Calculated properties

compound & symmetry & theory & effective mass of electrons [m₀] \\
\hline
In2AlGaO6 & R3 & DFT (LDA) & 0.23 \\